formula & space group & case & method & remark & anisotropic ¹⁹³Ir hyperfine constant b (A∥ = a + 2b) [MHz] \\
\hline
tetragonal SrTiO3 & I4/mcm & Ir on Ti's site, charge +1, spin 1, about C1 symmetry, nucleus: Ir with 6 O at 1.88 to 1.98 Å, part of the defect and with the most spin & DD-PBE0 on HSE06 geometries & transition-metal guests' couplings missed their lab check; some of the distortion may be the host's own; the orbital term is left out, and may be large; the isotropic part lacks core polarization & 10.1 \\
zinc-blende silicon carbide & - & Ir atom occupying a Si lattice site (Ir$_{\mathrm{Si}}$), 3C polytype, charge 0, spin 1/2, about Cs symmetry, nucleus: Ir with 4 C at 1.99 to 2.00 Å, part of the defect and with the most spin & r²SCAN on HSE06 geometries & transition-metal guests' couplings missed their lab check; probably depends on the cell's size; the orbital term is left out, and may be large; the isotropic part lacks core polarization; in a test radical the isotropic part was over 25% off the all-electron value & 10.6 \\
rutile germanium oxide & P4$_2$/mnm & Ir atom occupying a Ge lattice site (Ir$_{\mathrm{Ge}}$), charge +1, spin 1, about D2h symmetry, nucleus: Ir with 6 O at 1.92 to 1.93 Å, part of the defect and with the most spin & PBEsol on HSE06 geometries & transition-metal guests' couplings missed their lab check; the orbital term is left out, and may be large; the isotropic part lacks core polarization & 9.48 \\
monoclinic ZrO2 & P21/c & Ir on Zr's site, charge -2, spin 1/2, about C1 symmetry, nucleus: Ir with 4 O at 1.93 to 2.07 Å and 1 Zr at 2.83 Å, part of the defect and with the most spin & r²SCAN on HSE06 geometries & transition-metal guests' couplings missed their lab check; this charge is never the stable one; the orbital term is left out, and may be large; the isotropic part lacks core polarization; in a test radical the isotropic part was over 25% off the all-electron value & -18.4 \\
quartz (silicon dioxide) & P3$_2$21 & Ir in an interstitial position (Ir$_{\mathrm{i}}$), charge 0, spin 1/2, about C1 symmetry, nucleus: Ir with 2 O at 1.97 to 2.11 Å and 1 Si at 2.25 Å, part of the defect and with the most spin & r²SCAN on HSE06 geometries & transition-metal guests' couplings missed their lab check; the orbital term is left out, and may be large; the isotropic part lacks core polarization; in a test radical the isotropic part was over 25% off the all-electron value & -11.4 \\
cassiterite (stannic oxide) & - & Ir atom occupying a Sn lattice site (Ir$_{\mathrm{Sn}}$), charge +2, spin 1/2, about D2h symmetry, nucleus: Ir with 6 O at 1.87 to 1.95 Å, part of the defect and with the most spin & PBEsol on HSE06 geometries & transition-metal guests' couplings missed their lab check; the orbital term is left out, and may be large; the isotropic part lacks core polarization & -17.7 \\